Calculated properties

At the SevenNet-l3i5+D3(BJ) (machine-learned potential) level, a two-dimensional structure of Sb$_{6}$SSe$_{2}$Te$_{6}$ [Cm] (layer number N = 1) shows an enthalpy of formation of -0.10 eV/atom.
At the DFT (PBEsol) level, RuCoAl [Cmcm] shows an enthalpy of formation of -0.16 eV/atom.
At the r2SCAN meta-GGA level, GeSiO$_{4}$ [P2$_{1}$/c] (remark: doubtful: it includes the strain energy of another functional's geometry) shows an enthalpy of formation of -2.37 eV/atom.
At the DFT (PBEsol) level, TaWN$_{2}$ [P3m1] shows an enthalpy of formation of -0.51 eV/atom.